1. N on O's site in amorphous InGaZnO4 (cooled at 3 K/ps), at an O site originally bonded to Ga at 1.89 Å, Ga at 1.89 Å, Ga at 1.92 Å: DD-PBE0 (remark: a learned potential made the glass; not checked against measurements, and a related check on crystals missed; one site in one model; includes a lasting rearrangement of the glass) (+/−) charge transition level below the CBM 1.17 eV, (+/−) charge transition level above the VBM 2.31 eV